Simulation summary

1. Ru growth on Ru(0001) by thermal ALD with (trimethylenemethane)Ru(CO)3, NH3 and H2 pulsed in that order, doses: 10 Pa for 2 s then 100 Pa for 10 s then 100 Pa for 10 s, with 5 s purges, tmm: trimethylenemethane: a mean-field microkinetic model on optB88-vdW//rev-vdW-DF2 (worse than guessing on published processes) (remark: this model missed its lab check; the model has no sink for the precursor's carbon, so any that stays limits growth; unlimited, CVD-like growth from an endless supply of gas, with solid C favoured; the precursor alone deposits more if its residues can form a compound) net Ru GPC at 400 °C 6.3 atoms/nm²
2. thermal ALD of RuSi on Ru/Si-terminated CsCl-type RuSi(110) from Ru(Me-amd)2(CO)2, then SiH2Cl2, doses: 10 Pa for 2 s then 100 Pa for 10 s, with 5 s purges, Me-amd: N,N'-dimethylacetamidinate: a mean-field microkinetic model on RPBE//rev-vdW-DF2 (worse than guessing on published processes) (remark: this model missed its lab check; growth from the precursor alone may be false; the model has no sink for the precursor's carbon, so any that stays limits growth; some by-products' volatility is assumed; saturation is unsure, as dense layers rebuild the surface; no growth of RuSi; that may be false, as this functional puts deposition too far uphill) net Ru GPC at 100 °C 0.00 atoms/nm², net Si GPC at 100 °C 0.00 atoms/nm², net Ru GPC at 200 °C 0.00 atoms/nm², net Si GPC at 200 °C 0.00 atoms/nm², net Ru GPC at 300 °C 0.00 atoms/nm², net Si GPC at 300 °C 0.00 atoms/nm²